DFT results

r2SCAN gives BaHfPd2Sb2 (P-3m1, #164) an energy of formation of -0.9 eV/atom.
AM05 predicts that HfCoNiSi2 (Cccm, #66) has a density of states within about 0.2 eV of the Fermi level of 0.594 states/eV per atom.
MGGAC gives V5MnFe4 (P4/mmm, #123) (biaxially strained by +1.5% in the (001) plane) (remark: doubtful) a density of states within about 0.2 eV of the Fermi level of 0.805 states/eV per atom, a spin polarisation near the Fermi level of 34.23 % and a largest spin moment on one atom of 2.067 μB.
HISS predicts that ordered ZrS0.2Se1.8 (P3m1, #156) (P = 3 GPa) has a calculated band gap of 0.9 eV.
SCAN gives Na3Ba3As2Bi (P-62m, #189) (P = 3 GPa) a calculated band gap of 1.0 eV.
PBEsol predicts that Hf2Zr3N4 (P-3m1, #164) (remark: doubtful) has a density of states within about 0.2 eV of the Fermi level of 0.496 states/eV per atom.
PET-OMat-S (machine-learned potential) predicts that BaCoRhP2 (I-4m2, #119) has a volume of 19 Å³/atom.
WC predicts that Cu2SiSe3 (Cmc21) has a calculated band gap of 0.6 eV.
PET-OMat-S (machine-learned potential) predicts that UCd (P4/mmm, #123) has an elastic constant C44 of 71.63 GPa, a Poisson's ratio (Hill average) of 0.212, a longitudinal speed of sound in a polycrystal of 3.191 km/s, a transverse speed of sound in a polycrystal of 1.930 km/s and an elastic Debye temperature of 226.3 K.
r2SCAN gives SeO3 (Cmcm, #63) (P = 1 GPa) a calculated smallest direct gap of 2.700 eV.
HSE06 predicts that CeAu6Si2 (P4/mmm, #123) (remark: doubtful: the run may have ended in a false, metastable or unconverged electronic or spin state) has a density of states within about 0.2 eV of the Fermi level of 0.571 states/eV per atom and a spin polarisation near the Fermi level of 48.16 %.
PET-OMAD-S (machine-learned potential) predicts that Ca3YPt4 (I4/mmm) has a lowest optical phonon at the zone centre (negative if imaginary) of 51.95 cm⁻¹.
r²SCAN+rVV10 gives PbFBr (P4/nmm, #129) a bulk modulus of 49 GPa.
r2SCAN gives Ti12CO3N2 (Cmm2) (at 2.5 GPa) a volume of 12 Å³/atom.
r2SCAN gives NbGe (Immm, #71) a volume of 18 Å³/atom.
LDA gives YPd6Sb (P4/mmm, #123) (uniaxially strained by +2.4% along [001]) a density of states within about 0.2 eV of the Fermi level of 0.396 states/eV per atom.